Computed values

aqueous conversion of [CeO(C2H5NO2)(H2O)5]²⁺ (pentagonal bipyramidal, singlet, ligand bound by 1 carboxyl O, protonated at amine N) to [CeO(C2H5NO2)(H2O)4]²⁺ (pentagonal bipyramidal, singlet, ligand bound by 2 carboxyl O, protonated at amine N), balanced by liquid water; ligand, in any protonation state: glycinate by PBE0-D3(BJ)/SMD//B3LYP-D4 with no outer waters (remark: not checked against measurements) => standard ΔG at 25 °C -4.4 kJ/mol
the aqueous conversion of [Mn(NH3)5(H2O)]³⁺ (octahedral, quintet) to [Mn(NH3)5(H2O)]³⁺ (octahedral, triplet) by ωB97M-V/SMD//B3LYP-D4 with no outer waters (remark: not checked against measurements) => standard ΔG at 25 °C 42.5 kJ/mol
aqueous conversion of [Ce(C2H5O7P2)(H2O)6] (dodecahedral, doublet, ligand bound by 2 phosphoryl O, protonated at alcohol O and phosphoryl O) to [Ce(C2H5O7P2)(H2O)5] (capped trigonal prismatic, doublet, ligand bound by 2 phosphoryl O, protonated at alcohol O and phosphoryl O), balanced by liquid water; ligand, in any protonation state: 1-hydroxyethane-1,1-diphosphonate by r2SCAN-D4/SMD//B3LYP-D4 with no outer waters (remark: not checked against measurements; Ce's f orbital was held fixed, which can move it by several kJ/mol) => standard ΔG at 25 °C 5.5 kJ/mol
aqueous conversion of [Pd(CH2N5)(CH3N5)(OH)(H2O)] (square planar, singlet, ligand bound by 2 ring N, protonated at ring N) to [Pd(CH2N5)2(H2O)2] (square planar, singlet, ligand bound by 2 ring N), balanced by liquid water; ligand, in any protonation state: 5-aminotetrazolate by PBE0-D3(BJ)/SMD//B3LYP-D4 with no outer waters (remark: not checked against measurements) => standard ΔG at 25 °C 1.8 kJ/mol
the aqueous conversion of [Mn(C6H4O2)(OH)(H2O)2]⁻ (distorted trigonal bipyramidal, sextet, ligand bound by 2 phenolic O) to [Mn(C6H4O2)(OH)(H2O)]⁻ (tetrahedral, sextet, ligand bound by 2 phenolic O), balanced by liquid water; ligand, in any protonation state: catecholate by ωB97M-V/SMD//B3LYP-D4 with no outer waters (remark: not checked against measurements) => standard ΔG at 25 °C 0.5 kJ/mol
the aqueous conversion of [Sc(HSO4)(H2O)6]²⁺ (capped octahedral, singlet, ligand bound by 1 sulfuryl O, protonated at sulfuryl O) to [Sc(HSO4)(H2O)7]²⁺ (dodecahedral, singlet, ligand bound by 1 sulfuryl O, protonated at sulfuryl O), balanced by liquid water; ligand, in any protonation state: sulfate by LC-ωPBE-D3(BJ)/SMD//B3LYP-D4 with no outer waters (remark: not checked against measurements) => standard ΔG at 25 °C 9.8 kJ/mol
aqueous conversion of [FeI2(H2O)4]⁺ (octahedral, sextet) to [FeI2(H2O)3]⁺ (trigonal bipyramidal, sextet), reaction balanced with liquid water by LC-ωPBE-D3(BJ)/SMD//B3LYP-D4 with no outer waters (remark: not checked against measurements) => standard ΔG at 25 °C 13.4 kJ/mol
the aqueous conversion of [Cu(C5H8NO2)(H2O)4]⁺ (octahedral, doublet, ligand bound by 1 amine N and 1 carboxyl O) to [Cu(C5H8NO2)(H2O)3]⁺ (square pyramidal, doublet, ligand bound by 1 amine N and 1 carboxyl O), balanced by liquid water; ligand, in any protonation state: L-prolinate by r2SCAN-D4/SMD//B3LYP-D4 with no outer waters (remark: not checked against measurements) => standard ΔG at 25 °C -2.3 kJ/mol
aqueous conversion of [Zr(C4H4O5)(OH)2(H2O)2] (distorted pentagonal bipyramidal, singlet, ligand bound by 1 alcohol OH and 2 carboxyl O, protonated at coordinated alcohol O) to [Zr(C4H5O5)(OH)3(H2O)] (octahedral, singlet, ligand bound by 1 alcohol OH and 1 carboxyl O, protonated at carboxyl O and coordinated alcohol O), balanced by liquid water; ligand, in any protonation state: L-malate by PBE0-D3(BJ)/SMD//B3LYP-D4 with no outer waters (remark: not checked against measurements) => standard ΔG at 25 °C 3.5 kJ/mol
aqueous conversion of [Zr(H3SiO4)2(H2O)6]²⁺ (dodecahedral, singlet, ligand bound by 2 O, protonated at O ×6) to [Zr(H3SiO4)2(H2O)5]²⁺ (capped octahedral, singlet, ligand bound by 2 O, protonated at O ×6), balanced by liquid water; ligand, in any protonation state: silicate by ωB97M-V/SMD//B3LYP-D4 with no outer waters (remark: not checked against measurements) => standard ΔG at 25 °C -12.7 kJ/mol